Computed values

amorphous Al2O3 on amorphous InGaZnO4, Al atom (bonded to 4 O at 1.75 to 1.80 Å; 3.2 Å from the defect's centre; 0.4 Å into the amorphous Al2O3 from the interface) at interstitial H (charge +1; 2.2 Å into the amorphous InGaZnO4 from the interface) in a stack by r²SCAN ΔSCF on HSE06 geometries (remark: atoms' shifts narrowly missed their lab check; one small model of the interface; includes a wider rearrangement of the stack; the frozen core made Al's shifts 12% off in test molecules) → Al 2p core-level shift relative to the same atom in the defect-free structure 0.54 eV
V_O near the a-HfO2/a-In2O3 interface, 0.6 Å into the amorphous In2O3 from interface 1, total charge 0, reaction: the O vacancy + H2 → 2 H on its cations by r²SCAN + harmonic transition-state theory (remark: one path at one site in one model; only H's modes are counted; no tunnelling; not checked against measurements) → forward H/D kinetic isotope effect at 125 °C 4.8, forward H/D kinetic isotope effect at 400 °C 2.9, k_H/k_D for the reverse reaction at 125 °C 2.0, k_H/k_D for the reverse reaction at 400 °C 1.6
P located at the Σ7 (0001) twist grain boundary of hcp Ru, one solute atom per 1.33 nm² by PBEsol (remark: the same calculation in r2SCAN missed its lab check) → energy change on moving the solute from a substitutional site in bulk Ru to the most stable segregation site -1.08 eV
gaseous GaFBr2⁻, doublet, anion of: dibromofluorogallium by ωB97X-D3(BJ) → d(Ga–F) 1.813 angstrom, Ga(center)–Br(ligand) distance 2.412 angstrom, Br–Ga–Br valence angle 109 °, smallest Br–Ga–F bond angle 106 °, widest angle at gallium between Ga–Br and Ga–F bonds 107 °